DFT results

With SevenNet-0 (machine-learned potential), we obtain for K2Ca2BiAs in P4mm a formation energy of -0.74 eV per atom.

Calculations on HfNb2V3N6 in P312 with DFT (PBEsol) yield a bulk modulus of 306 GPa.

Calculations on SbNO in I212121 with revM11 yield a theoretical band gap of 7.61 eV.

With hybrid DFT (HSE06), we obtain for antiperovskite Mn3PtN in Pm-3m (remark: not the ground state) a magnetic moment of 2.41 μB per atom.

With PBEsol on HSE06 bands+SOC, we obtain for SnSi5 in I-4m2 (+1.5% uniaxial strain along [001]) (remark: doubtful) an electron mobility at 300 K (mean over directions) of 1161 cm²/(V s), an electron mobility at 300 K (along the stress) of 1536 cm²/(V s), an electron mobility at 300 K (across the stress, on average) of 974.2 cm²/(V s), a hole mobility at 300 K (mean over directions) of 4508 cm²/(V s) and a hole mobility at 300 K (along the stress) of 4252 cm²/(V s).

With hybrid DFT (HSE06), we obtain for ZnHg4S2Te3 in R3m a theoretical band gap of 0.00 eV.

With vdW-DF2, we obtain for TaPt8 in I4/mmm (+1.6% uniaxial strain along [100]) a volume of 17.4 Å³ per atom.

With PET-MAD-S 1.6 (machine-learned potential), we obtain for SrCuGe in P6_3/mmc (-0.8% biaxial strain in the (11-20) plane) a volume of 23.0 Å³ per atom.

With DFT (r2SCAN), we obtain for InAlB2P4 in Pmm2 (at 10 GPa) a lowest optical phonon at the zone centre (negative if imaginary) of 81.17 cm⁻¹.

Calculations on ordered In0.2Ga0.8Sb in I-4 with hybrid DFT (HSE06) yield a theoretical band gap of 0.63 eV.

With DFT (PBEsol), we obtain for InGa2N2As in Imm2 (-0.75% biaxial strain in the (001) plane) a volume of 15.8 Å³ per atom.

Calculations on CaBeZn2S4 in P3m1 with DFT (r2SCAN) yield a volume of 20.7 Å³ per atom.

Calculations on In2AlP2As in I-4m2 (+1.6% biaxial strain in the (001) plane, other dimensions held) with hybrid DFT (HSE06) yield a theoretical band gap of 1.54 eV.

Calculations on K2PbSeTe in P2_1/m with PET-OMat-S+D3(BJ) (machine-learned potential) yield a formation energy of -0.82 eV per atom.

Calculations on Ta3Mg in P4/mmm with r2SCAN+SOC yield a volume of 18.5 Å³ per atom.

With v2-sregTM, we obtain for PtPdIn in C2/m (+1.8% shear strain between [010] and [001]) a density of states within about 0.2 eV of the Fermi level of 0.323 states/eV per atom.

Calculations on IrNiCu in I4mm (on the lattice of CoNiCu) with OFR2 yield a density of states within about 0.2 eV of the Fermi level of 1.077 states/eV per atom and a mean Fermi velocity of 3.018 10⁵ m/s.

With optB86b-vdW, we obtain for chalcopyrite AgAlTe2 (remark: without LO-TO splitting) a highest zone-center phonon of 308 cm⁻¹.

Calculations on CdAlGaSe2Te2 in C2 with DFT (r2SCAN) (remark: without LO-TO splitting) yield a highest zone-center phonon of 340 cm⁻¹.

Calculations on chalcopyrite CuInS2 (-3% biaxial strain in the (001) plane) with hybrid DFT (HSE06) yield a theoretical band gap of 1.19 eV. In experiments on unstrained CuInS2 (chalcopyrite, I-42d), the band gap is 1.5 eV.

Calculations on TiTa3Si2 in Fmm2 (+1.5% biaxial strain in the (001) plane) with hybrid DFT (HSE06) (remark: without LO-TO splitting) yield a highest zone-center phonon of 420 cm⁻¹.

Calculations on Ba2SrCaS4 in Cmmm with hybrid DFT (HSE06) yield a theoretical band gap of 3.22 eV.

Calculations on Ag2SnGeBr6 in R3 with hybrid DFT (HSE06) (remark: without LO-TO splitting) yield a highest zone-center phonon of 213 cm⁻¹.

With RPA@r2SCAN, we obtain for TaNbCo2Si2 in P-4m2 an energy of mixing from NbCoSi and TaCoSi in the F-43m structure of -0.453 meV/atom.